When a single Co adatom on the Cu(111) surface alloy with 25 at.% Ag in the outermost layer is calculated with PBEsol (remark: not checked against measurements; the added element's arrangement is assumed), the minimum activation energy for surface diffusion by hopping is 0.523 eV.